Task: estimate the r2SCAN result for GaInN2 (I-42d).
Answer: directionally averaged linear thermal expansion coefficient α_L at 1300 K 6.0 ppm/K

Task: estimate the r2SCAN result for CuBaTe2O7 (Ama2).
Answer: directionally averaged linear thermal expansion coefficient α_L at 100 K 5.6 ppm/K, directionally averaged linear thermal expansion coefficient α_L at 200 K 8.5 ppm/K, directionally averaged linear thermal expansion coefficient α_L at 300 K 9.9 ppm/K, directionally averaged linear thermal expansion coefficient α_L at 400 K 10.6 ppm/K, directionally averaged linear thermal expansion coefficient α_L at 500 K 11.0 ppm/K and directionally averaged linear thermal expansion coefficient α_L at 700 K 11.4 ppm/K

Q: What does r2SCAN give for rocksalt TiC (Fm-3m)?
A: The directionally averaged linear thermal expansion coefficient α_L at 1000 K is 8.1 ppm/K and the directionally averaged linear thermal expansion coefficient α_L at 1300 K is 8.2 ppm/K.

Task: estimate the r2SCAN result for L10 PtFe (P4/mmm).
Answer: directionally averaged linear thermal expansion coefficient α_L at 100 K 8.3 ppm/K, directionally averaged linear thermal expansion coefficient α_L at 200 K 10.9 ppm/K, directionally averaged linear thermal expansion coefficient α_L at 300 K 11.6 ppm/K, directionally averaged linear thermal expansion coefficient α_L at 400 K 11.8 ppm/K, directionally averaged linear thermal expansion coefficient α_L at 500 K 12.0 ppm/K and directionally averaged linear thermal expansion coefficient α_L at 700 K 12.2 ppm/K

Q: What does r2SCAN+U give for NiBa3O4 (R-3)?
A: The directionally averaged linear thermal expansion coefficient α_L at 100 K is 12.1 ppm/K, the directionally averaged linear thermal expansion coefficient α_L at 200 K is 15.6 ppm/K, the directionally averaged linear thermal expansion coefficient α_L at 300 K is 16.7 ppm/K, the directionally averaged linear thermal expansion coefficient α_L at 400 K is 17.2 ppm/K, the directionally averaged linear thermal expansion coefficient α_L at 500 K is 17.4 ppm/K and the directionally averaged linear thermal expansion coefficient α_L at 700 K is 17.6 ppm/K.

Task: estimate the r2SCAN result for ZnMgO2 (Pmc21).
Answer: directionally averaged linear thermal expansion coefficient α_L at 100 K 0.0 ppm/K, directionally averaged linear thermal expansion coefficient α_L at 200 K 2.7 ppm/K, directionally averaged linear thermal expansion coefficient α_L at 300 K 4.7 ppm/K, directionally averaged linear thermal expansion coefficient α_L at 400 K 5.7 ppm/K, directionally averaged linear thermal expansion coefficient α_L at 500 K 6.3 ppm/K and directionally averaged linear thermal expansion coefficient α_L at 700 K 6.8 ppm/K

Q: What does r2SCAN give for Fe3Ge (Pm-3m)?
A: The directionally averaged linear thermal expansion coefficient α_L at 1000 K is 12.5 ppm/K and the directionally averaged linear thermal expansion coefficient α_L at 1300 K is 12.4 ppm/K.

Task: estimate the r2SCAN result for Ta5B6 (Cmmm).
Answer: directionally averaged linear thermal expansion coefficient α_L at 1000 K 6.8 ppm/K and directionally averaged linear thermal expansion coefficient α_L at 1300 K 6.9 ppm/K